{"compound": "alpha-quartz silica", "system": "pair made of a Li interstitial defect and Mg substituting for Si, charge +1, spin 1, about C2 symmetry, nucleus: Si with 4 O at 1.60 to 1.63 Å, 3.69 Å from the atom with the most spin, mean of 2 alike", "method": "PBEsol on HSE06 geometries", "remark": "the ground state is unsure; the isotropic part lacks core polarization", "²⁹Si a_iso [MHz]": 2.43, "anisotropic part b of the silicon-29 hyperfine interaction (where A∥ = a + 2b) [MHz]": -0.20}
{"compound": "amorphous HfO2 with 6.7 F atoms/nm²", "system": "surface Hf atom (bonded to 3 O and 4 F, and to N of the adsorbate; 2.7 Å below the adsorbate-free surface's top heavy atom) beside intact adsorbed N2, coverage = 0.84/nm2", "method": "PBEsol ΔSCF on r2SCAN+rVV10 geometries", "remark": "its lab check passed, but had no case like this; one small patch, and a learned potential made the glass; the surface is metastable, as it has a lower form; less sure for a transition metal in a compound", "Hf 4f7/2 binding energy shift relative to the substrate peak [eV]": 0.88}